Calculated properties

r²SCAN+D3(BJ) gives S3 Ta1 Te1 W1 (P3m1) (+2% [1-100] uniaxial strain) a density of states within about 0.2 eV of the Fermi level of 0.428 states/eV per atom, an energy relative to the unstrained cell of 4.756 meV/atom and a uniaxial stress, positive in tension of 3.666 GPa.